{"formula": "clean Mo(110)", "case": "surface Mo atom (bonded to 10 Mo, and to C and In of the adsorbate; level with the adsorbate-free surface's top heavy atom) beside the adsorbed product of the step InMe3 → InMe2* + Me*, adsorbate coverage of 0.89 per nm²", "xc": "RPBE ΔSCF on r2SCAN+rVV10 geometries", "remark": "its lab check passed, but had no case like this; the product may have lower forms", "E_B(Mo 3d5/2) (E_F = 0, calibrated to one experimental line) [eV]": 227.70, "ΔBE(Mo 3d5/2) vs. the substrate peak [eV]": -0.20}